Simulation summary

| compound | symmetry | case | theory | remark | top zone-centre optical mode [cm-1] |
|---|---|---|---|---|---|
| Ag1 Hf1 Ir1 Sn1 | I4̄m2 | - | GGA-PBEsol | without LO-TO splitting | 157 |
| Mg1 N1 V3 | Pm3̄m | - | N12 | without LO-TO splitting | 699 |
| Ge2 Hf1 | Cmcm | -0.75% isotropic strain within the (001) plane | r²SCAN | without LO-TO splitting | 240 |
| Cu1 Ga1 Nb4 | I422 | - | r²SCAN | without LO-TO splitting | 285 |